Computed values

With r2SCAN+rVV10, we obtain for the reaction Cl(g) → Cl(surface) on Al(100) + 18.9 Cl/nm² (adsorbed on the bare surface) (lateral cell area of 1.27 nm²) (remark: this method missed its lab check; a rebuilt layer, which a real surface needn't reach) a ΔE_r averaged over coverage from 0 to this value of -3.58 eV.